Simulation summary

DFT (r2SCAN) predicts that trigonal Cd1 O2 Zn1 (space group #156) has a mean electron mass of 0.10 electron masses.
revPBE gives orthorhombic O6 Sb1 Sn2 V1 (space group #25) (remark: doubtful: it includes the strain energy of another functional's geometry) an energy of formation of -1.29 eV per atom.
PET-OMat-S (machine-learned potential) predicts that a freestanding sheet of Mo1 S4 W1 has a lowest optical phonon at the zone centre (negative if imaginary) of 142.4 cm⁻¹.
PBE+D3(BJ) gives rhombohedral Br1 Hg2 P1 (space group #160) (+1.5% isotropic strain within the (0001) plane) a strain normal to the (0001) plane of -0.862 %.